Simulation summary

With DFT-PBEsol, we obtain for Ge replacing Si (site 5 of 6) in HfSi2Ti (Cm, #8) (12.5% Ge doping) a density of states within about 0.4 eV of the Fermi level of 0.350 states/eV per atom.
Calculations on a sheet of MoW3Te8 with DFT-PBEsol yield a density of states within about 0.4 eV of the Fermi level of 0.237 states/eV per atom and an energy of mixing from MoTe2 and WTe2 as such sheets of -0.471 meV/atom.